Calculated properties

We ran PBE+D3(BJ) on a free-standing 2D crystal of VSSe (P6$_3$mc) (2 ML) and found that its cleaving energy is 0.6 J m⁻².